Calculations on the initial uptake of bis(ethylcyclopentadienyl)ruthenium after the inhibitor 3-hexyne (100 Pa; a full layer wherever it stays) on bare Co(0001) versus methylated amorphous SiO2 (a model of SiOCH), with 2.8 Si-CH3 and 1.4 OH per nm² (precursor at 10 Pa) with transition-state theory on r2SCAN+rVV10 (no better than guessing on published processes) (remark: this method missed its lab check on sticking probabilities; first steps on ideal surfaces, not a film's selectivity; one patch of a glass that a learned potential made; the slab may have a lower form; this approach missed its lab check on selectivity; uptake on Co(0001) is rough; uptake on SiOCH may be too high) yield a log10 of the uptake rate on Co(0001) over that on SiOCH (250 °C) of 0.0 and a log10 of the uptake rate on Co(0001) over that on SiOCH (350 °C) of -0.9.